First-principles data

r²SCAN predicts that Ce on Si's site in β-Si3N4 (space group P63/m) has a distance from the Ce atom to its nearest neighbour, N (charge -2) of 2.19 Å and a displacement of the Ce atom from the lattice site (charge -2) of 0.29 Å.